[r2SCAN + Landauer transport] N dopant at a symmetric tilt grain boundary in bcc Mo (Σ17, boundary plane (530), rotation axis [001]), interstitial solute, 1.15×10¹⁴ atoms/cm² (remark: this method missed its lab check on pure metals' clean boundaries; may not be converged): RA_doped − RA_clean = 0.049 fΩ m², specific resistance = 0.910 fΩ m², mean electron reflection probability = 52.1 %, Landauer conductance divided by cross-sectional area = 0.5730 ×10¹⁵ S/m²
[r2SCAN + Landauer transport] carbon interstitial in an asymmetric Σ27 CSL boundary of fcc copper, misorientation angle 35.4°, boundary planes (1 -4 1)/(-11 -4 5), ML-potential energy ranking 10 of 65 (1 = lowest energy), solute loading 1.23 atoms per nm² (remark: this method missed its lab check on pure metals' clean boundaries): RA_doped − RA_clean = 0.142 fΩ m², specific resistance = 0.309 fΩ m², mean electron reflection probability = 25.9 %, Landauer conductance divided by cross-sectional area = 0.8382 ×10¹⁵ S/m²
[PBEsol + Landauer transport] P at the (11-22)[1-100] symmetric tilt grain boundary in hcp Ru, substituting for Ru, 1.06 solute atoms per nm² (remark: the same calculation in r2SCAN missed its lab check on pure metals' clean boundaries; may not be converged): RA_doped − RA_clean = 0.087 fΩ m², specific resistance = 0.481 fΩ m², mean electron reflection probability = 44.6 %, Landauer conductance divided by cross-sectional area = 0.9272 ×10¹⁵ S/m²
[PBEsol + Landauer transport] Ta substituting for Ru at the Σ5 (310)[001] symmetric tilt grain boundary in CsCl-type RuAl, 3.55 solute atoms per nm² (remark: the same calculation in r2SCAN missed its lab check on pure metals' clean boundaries; may not be converged): RA_doped − RA_clean = 0.59 fΩ m², specific resistance = 2.84 fΩ m², mean electron reflection probability = 78.8 %, Landauer conductance divided by cross-sectional area = 0.2777 ×10¹⁵ S/m²
[r2SCAN + Landauer transport] N at the Σ11 (113)[1-10] symmetric tilt grain boundary in fcc Rh, interstitial solute, 2.78×10¹⁴ atoms/cm² (remark: this method missed its lab check on pure metals' clean boundaries; may not be converged): RA_doped − RA_clean = 0.081 fΩ m², specific resistance = 0.275 fΩ m², mean electron reflection probability = 39.3 %, Landauer conductance divided by cross-sectional area = 1.432 ×10¹⁵ S/m²
[LAK + Landauer transport] P substituting for Al at the Σ11 (113)[1-10] symmetric tilt grain boundary in L12 Al3Sc, solute coverage 1.81 atoms/nm² (remark: the same calculation in r2SCAN missed its lab check on pure metals' clean boundaries; may not be converged): RA_doped − RA_clean = -0.050 fΩ m², specific resistance = 1.73 fΩ m², mean electron reflection probability = 49.7 %, Landauer conductance divided by cross-sectional area = 0.2873 ×10¹⁵ S/m²
[LAK + Landauer transport] interstitial carbon impurity at the (110) twin plane of NiSi (MnP prototype), solute coverage 2.94 atoms/nm² (remark: the same calculation in r2SCAN missed its lab check on pure metals' clean boundaries): RA_doped − RA_clean = 1.24 fΩ m², specific resistance = 2.42 fΩ m², mean electron reflection probability = 59.2 %, Landauer conductance divided by cross-sectional area = 0.2444 ×10¹⁵ S/m²
[PBEsol + Landauer transport] interstitial C at the (211) twin boundary in θ-CuAl2, solute coverage 2.71 atoms/nm² (remark: the same calculation in r2SCAN missed its lab check on pure metals' clean boundaries; may include another fault beside the boundary; the solute changed the boundary's structure; may not be converged): RA_doped − RA_clean = 0.174 fΩ m², specific resistance = 1.04 fΩ m², mean electron reflection probability = 50.7 %, Landauer conductance divided by cross-sectional area = 0.4867 ×10¹⁵ S/m²
[PBEsol + Landauer transport] Sc at the Σ11 (113)[1-10] symmetric tilt grain boundary in fcc Ir, sitting substitutionally on Ir positions, solute excess counted as 2.72 solute atoms per nm² (remark: the same calculation in r2SCAN missed its lab check on pure metals' clean boundaries; may not be converged): RA_doped − RA_clean = 0.252 fΩ m², specific resistance = 0.530 fΩ m², mean electron reflection probability = 52.1 %, Landauer conductance divided by cross-sectional area = 0.9823 ×10¹⁵ S/m²
[PBEsol + Landauer transport] Mn substituting for Co at the Σ11 (113)[1-10] symmetric tilt grain boundary in fluorite CoSi2, solute coverage 2.13 atoms/nm² (remark: the same calculation in r2SCAN missed its lab check on pure metals' clean boundaries; the functionals differ widely on the added resistance; what a magnetic solute adds depends strongly on the functional; the functionals differ on the solute's moment; may not be converged): RA_doped − RA_clean = 0.1 fΩ m², specific resistance = 1.97 fΩ m², mean electron reflection probability = 61.5 %, Landauer conductance divided by cross-sectional area = 0.3120 ×10¹⁵ S/m²
[r2SCAN + Landauer transport] NiAl (CsCl structure) Σ3 (112)[1-10] STGB containing Ru substituted for Al, solute coverage 2.49 atoms/nm² (remark: this method missed its lab check on pure metals' clean boundaries; a lower, rearranged form isn't counted; the solute changed the boundary's structure; may not be converged): RA_doped − RA_clean = 0.245 fΩ m², specific resistance = 0.536 fΩ m², mean electron reflection probability = 35.9 %, Landauer conductance divided by cross-sectional area = 0.6707 ×10¹⁵ S/m²